## Ba2InSr [I-4]
DFT-HSE06 results
electronic density of states near the Fermi level (within about 0.4 eV): 0.974 states/eV per atom

## N3RhSr3 [P63/m], neutral Sr_i, calculated in a cell of 28 atoms
HSEsol results
electronic density of states near the Fermi level (within about 0.4 eV): 0.244 states/eV per atom

## AlMg2Rh2 [P4/mbm], Pb_Mg, 1 of 12 replaced
DFT-r2SCAN results
electronic density of states near the Fermi level (within about 0.4 eV): 0.291 states/eV per atom

## GaAl3N2As2 [P3m1]
MVS results
electronic density of states near the Fermi level (within about 0.4 eV): 0.077 states/eV per atom

## ordered Ta0.625Nb0.375C [P4/mmm]
DFT-PBEsol results
electronic density of states near the Fermi level (within about 0.4 eV): 0.330 states/eV per atom

## RhSi3Y2 [P63/mmc]
r2SCAN+D3(BJ)-ATM results
electronic density of states near the Fermi level (within about 0.4 eV): 0.288 states/eV per atom

## ZrTiB4 [P6/mmm], Nb substituting for Ti, 25% Nb
DFT-PBEsol results
electronic density of states near the Fermi level (within about 0.4 eV): 0.158 states/eV per atom

## Fe3Ga [Pm-3n], neutral V_Ga, calculated in a cell of 32 atoms
DFT-PBEsol results
electronic density of states near the Fermi level (within about 0.4 eV): 0.884 states/eV per atom
spin polarisation of the electronic states near the Fermi level: -4.12 %
net spin magnetisation per cell: 51.33 μ_B
maximum atom-resolved spin moment: 2.228 μ_B

## NbRh [Pmma]
mBEEF results
electronic density of states near the Fermi level (within about 0.4 eV): 0.929 states/eV per atom

## Cu13Pd3 [Amm2]
SCAN+rVV10 results
electronic density of states near the Fermi level (within about 0.4 eV): 0.294 states/eV per atom

## Ir6RuV [P4/mmm]
DFT (LDA) results
electronic density of states near the Fermi level (within about 0.4 eV): 0.939 states/eV per atom

## Ti2GaC [R-3m], neutral C-on-Ga antisite, 64-atom cell
DFT-r2SCAN results
electronic density of states near the Fermi level (within about 0.4 eV): 0.381 states/eV per atom